Computed values

formula	symmetry	system	theory	volume per atom [Å³/atom]
BaZrPbO5	C2/c, #15	+0.5% biaxial strain in the (100) plane	DFT (r2SCAN)	16.9
WMo2Se4Te2	P3m1	+3.6% uniaxial strain along [11-20]	HSE06+D3	22.8